According to r²SCAN, an O atom (bonded to 1 In, 1 Ga and 1 Zn; 3.16 Å from the defect) at an O vacancy (charge +2; the missing O was bonded to 2 Ga and 2 Zn; nearest metals Ga at 2.1 Å, Zn at 2.2 Å, Zn at 2.3 Å, Ga at 2.3 Å and In at 3.4 Å) in a-InGaZnO4 model prepared by cooling at 3 K/ps (remark: not checked against measurements; a learned potential made the glass; without the cell's charged background, about 0.2 eV higher per unit of positive charge; with the core hole its sign may differ) has a ΔE_B(O 1s, initial state) with respect to the pristine-film O average of 0.07 eV and an O 1s binding energy shift without final-state effects, relative to the same atom in the absence of the defect of 0.33 eV.
According to r²SCAN, an O atom (bonded to 3 In and 1 Ga; 3.28 Å from the defect) at interstitial H (charge -1; as a hydroxyl; nearest metals Ga at 2.4 Å, In at 2.5 Å, Ga at 2.6 Å, In at 2.6 Å and In at 2.7 Å) in a-In-Ga-O (cation ratio In:Ga = 2:1) (remark: not checked against measurements; a learned potential made the glass; metals trap two of the electrons, and in HSE06 such forms are almost never as stable as charge +1; without the cell's charged background, about 0.2 eV higher per unit of positive charge; with the core hole its sign may differ) has a ΔE_B(O 1s, initial state) with respect to the pristine-film O average of 0.34 eV and an O 1s binding energy shift without final-state effects, relative to the same atom in the absence of the defect of 0.14 eV.
At the r²SCAN level, an O atom (bonded to 3 In and 1 Ga; 2.89 Å from the defect) at an O vacancy (charge 0; the missing O was bonded to 2 In, 1 Ga and 1 Zn; nearest metals In at 1.7 Å, Zn at 1.9 Å, In at 2.5 Å, Ga at 2.6 Å and Zn at 3.5 Å) in amorphous In-Ga-Zn oxide (In:Ga:Zn = 4:2:3) (remark: not checked against measurements; a learned potential made the glass; it may ionize in a larger cell; with the core hole its sign may differ) shows a ΔE_B(O 1s, initial state) with respect to the pristine-film O average of 0.20 eV and an O 1s binding energy shift without final-state effects, relative to the same atom in the absence of the defect of -0.18 eV.
According to r²SCAN, an O atom (bonded to 3 In and 1 Ga; to 2 In and 1 Ga without the defect; 2.92 Å from the defect) at interstitial H (charge -1; as a hydroxyl; nearest metals In at 2.6 Å, In at 2.6 Å, In at 2.7 Å, Ga at 2.8 Å and In at 2.8 Å) in amorphous In-Ga-Zn oxide (In:Ga:Zn = 2:2:1) (remark: not checked against measurements; a learned potential made the glass; it may ionize in a larger cell; metals trap two of the electrons, and in HSE06 such forms are almost never as stable as charge +1; without the cell's charged background, about 0.2 eV higher per unit of positive charge; with the core hole its sign may differ) has a ΔE_B(O 1s, initial state) with respect to the pristine-film O average of 0.60 eV and an O 1s binding energy shift without final-state effects, relative to the same atom in the absence of the defect of 0.09 eV.
At the r²SCAN level, an O atom (bonded to 2 In and 2 Zn; 3.73 Å from the defect) at interstitial H (charge -1; as a hydroxyl; nearest metals Zn at 2.3 Å, Zn at 2.5 Å, In at 2.8 Å, In at 2.8 Å and Zn at 2.9 Å) in a-In–Ga–Zn–O with cation ratio In:Ga:Zn = 3:1:2 (remark: not checked against measurements; a learned potential made the glass; it may ionize in a larger cell; metals trap two of the electrons, and in HSE06 such forms are almost never as stable as charge +1; without the cell's charged background, about 0.2 eV higher per unit of positive charge; with the core hole its sign may differ) shows a ΔE_B(O 1s, initial state) with respect to the pristine-film O average of -0.08 eV and an O 1s binding energy shift without final-state effects, relative to the same atom in the absence of the defect of 0.14 eV.
According to r²SCAN, an O atom (bonded to 2 In and 2 Zn; 3.36 Å from the defect) at an O vacancy (charge +2; the missing O was bonded to 2 In and 2 Zn; nearest metals In at 1.6 Å, Zn at 2.8 Å, In at 2.8 Å, Zn at 3.2 Å and Zn at 3.2 Å) in a-In-Zn-O (cation ratio In:Zn = 1:3) (remark: not checked against measurements; a learned potential made the glass; includes a lasting rearrangement of the glass; without the cell's charged background, about 0.2 eV higher per unit of positive charge; with the core hole its sign may differ) has a ΔE_B(O 1s, initial state) with respect to the pristine-film O average of 0.60 eV and an O 1s binding energy shift without final-state effects, relative to the same atom in the absence of the defect of 0.02 eV.
According to r²SCAN, an O atom (bonded to 1 In, 1 Ga and 1 Zn; 2.84 Å from the defect) at an O vacancy holding two H (charge 0; as two H on metals; the missing O was bonded to 2 In and 1 Zn; nearest metals In at 2.0 Å, Zn at 2.3 Å, In at 2.4 Å, Ga at 2.8 Å and Ga at 3.4 Å) in amorphous In-Ga-Zn oxide (In:Ga:Zn = 3:2:1) (remark: not checked against measurements; a learned potential made the glass; with the core hole its sign may differ) has a ΔE_B(O 1s, initial state) with respect to the pristine-film O average of -0.29 eV and an O 1s binding energy shift without final-state effects, relative to the same atom in the absence of the defect of 0.36 eV.
According to r²SCAN, an O atom (bonded to 1 In and 3 Zn; 3.02 Å from the defect) at interstitial H (charge -1; as a hydroxyl; nearest metals Zn at 2.5 Å, In at 2.6 Å, In at 2.7 Å, Zn at 2.8 Å and In at 2.8 Å) in a-In-Zn-O (cation ratio In:Zn = 1:1) (remark: not checked against measurements; a learned potential made the glass; it may ionize in a larger cell; metals trap two of the electrons, and in HSE06 such forms are almost never as stable as charge +1; includes a lasting rearrangement of the glass; without the cell's charged background, about 0.2 eV higher per unit of positive charge; with the core hole its sign may differ) has a ΔE_B(O 1s, initial state) with respect to the pristine-film O average of 0.27 eV and an O 1s binding energy shift without final-state effects, relative to the same atom in the absence of the defect of 0.17 eV.
At the r²SCAN level, an O atom (bonded to 3 In; 2.98 Å from the defect) at interstitial H (charge -1; as a hydroxyl; nearest metals Ga at 2.5 Å, In at 2.6 Å, In at 2.8 Å, In at 2.9 Å and In at 3.0 Å) in a-In-Ga-O (cation ratio In:Ga = 1:1) (remark: not checked against measurements; a learned potential made the glass; metals trap two of the electrons, and in HSE06 such forms are almost never as stable as charge +1; includes a lasting rearrangement of the glass; without the cell's charged background, about 0.2 eV higher per unit of positive charge; with the core hole its sign may differ) shows a ΔE_B(O 1s, initial state) with respect to the pristine-film O average of -0.53 eV and an O 1s binding energy shift without final-state effects, relative to the same atom in the absence of the defect of -0.16 eV.
According to r²SCAN, an O atom (bonded to 4 In; 2.81 Å from the defect) at interstitial H (charge -1; as a hydroxyl; nearest metals In at 2.4 Å, In at 2.4 Å, In at 2.5 Å, In at 2.9 Å and Ga at 3.0 Å) in a-In–Ga–Zn–O with cation ratio In:Ga:Zn = 4:1:1 (remark: not checked against measurements; a learned potential made the glass; metals trap two of the electrons, and in HSE06 such forms are almost never as stable as charge +1; includes a lasting rearrangement of the glass; without the cell's charged background, about 0.2 eV higher per unit of positive charge; with the core hole its sign may differ) has a ΔE_B(O 1s, initial state) with respect to the pristine-film O average of -0.03 eV and an O 1s binding energy shift without final-state effects, relative to the same atom in the absence of the defect of -0.19 eV.
According to r²SCAN, an O atom (neighbours Ga at 1.87 Å (which has 5 O), Ga at 1.89 Å (5 O), Ga at 1.89 Å (4 O); 2.71 Å from the defect) at an O vacancy (charge +2; the missing O was bonded to 3 Ga; nearest metals Ga at 1.9 Å, Ga at 2.1 Å, Ga at 2.3 Å, Ga at 3.0 Å and Ga at 3.1 Å) in amorphous Ga2O3 (remark: not checked against measurements; a learned potential made the glass; includes a lasting rearrangement of the glass; without the cell's charged background, about 0.2 eV higher per unit of positive charge; with the core hole its sign may differ) has a ΔE_B(O 1s, initial state) with respect to the pristine-film O average of 0.26 eV and an O 1s binding energy shift without final-state effects, relative to the same atom in the absence of the defect of -0.41 eV.